Computed values

[r2SCAN+SOC] AlGa2BAs4 in R3m (remark: doubtful: the gap is so narrow that the bands may be inverted): electron band mass = 0.10 m_0
[MACE-MPA-0 (machine-learned potential)] Ti2W3 in R-3m, +2% biaxial strain in the (0001) plane: cell volume per atom = 17 Å³/atom
[rVV10] CuC2N3 in Cmcm, -2% biaxial strain in the (001) plane: energy relative to the unstrained structure = 1.114 meV per atom, average in-plane stress (tensile positive) = -0.704 GPa
[PET-OMAD-S+D3(BJ) (machine-learned potential)] MgBaPF in P4/nmm: cell volume per atom = 21 Å³/atom